Simulation summary

Task: estimate the rev-vdW-DF2 result for the (100) surface of BaClBr in P4/nmm (7.4 Å film) (remark: doubtful: it includes the strain energy of another functional's geometry).
Answer: E_surf 0.36 J m⁻²